Calculated properties

TaCo2Te3 [P21/m, No. 11], two-dimensional (2D) nanosheet, 2-layer slab by SOGGA → work function φ 4.35 eV
Mn2AuN (11-20) surface [R-3m, No. 166], 7.2 Å slab by WC → work function φ 4.21 eV
La6AlSb2, (10-10) slab, roughly 7 angstroms thick, using the ordered phase's crystallographic axes, outermost lanthanum atoms replaced by yttrium by GGA-PBEsol → work function φ 3.10 eV
Sr4Mg3 (101) surface [I4/mmm, No. 139], 8.1 Å slab by vdW-DF3-opt2 → work function φ 2.78 eV